Simulation summary

With r2SCAN meta-GGA, we obtain for Al3Sc4Li [P4/mmm] a theoretical band gap of 0.00 eV.

With r2SCAN+rVV10, we obtain for Ag2BaSiTe4 [I-42m] (face: (0 0 1)) a mean surface energy of the equilibrium shape of 0.39 J/m², a share of the equilibrium shape on its main form of face of 37 %, a flatness of the equilibrium shape of 1, an elongation of the equilibrium shape of 1.08, a sphericity of the equilibrium shape of 0.91 and a formation energy of a 5 nm particle of -0.507 eV per atom.

Calculations on Au2Hf3N2 [Pmmn] with r2SCAN meta-GGA yield a density of 15.40 g/cm³, an energy above competing phases of 98 meV/atom, a cohesive energy of 6.33 eV/atom and a states at Fermi level of 0.33 per eV per atom.

With r2SCAN meta-GGA, we obtain for TiZr2Cr2O12 [C2/c] a net moment of 0.00 μB per atom.

With r2SCAN+rVV10, we obtain for InNaGeSe4 [I222] a shear modulus of 11 GPa and a Young's modulus of 27 GPa.

With r2SCAN meta-GGA, we obtain for PdZn15Te15 [Pmm2] a volume of 28.0 Å³ per atom.

Calculations on Sc2HfCO2 [P63/mmc] with r2SCAN meta-GGA yield a bulk modulus of 193 GPa.

With r2SCAN meta-GGA, we obtain for Zr7CuLi13N14 [P3] an energy of formation of -1.26 eV per atom.